Computed values

crystal  space group  case  method  ΔEf [eV atom⁻¹]
Ca2CuS3  P-6  -  PET-OMat-S (machine-learned potential)  -1.10
O6Sb2Sn  R3  R3 order with 45% unlike pairs  PBEsol  -1.28